DFT results

Compound & Method & Energy referenced to the starting point [eV] \\
\hline
Si: silicon with 1 N and 2 S added, and 4 Si removed, in charge state +1, structure 53c957 & PBEsol & -0.25 \\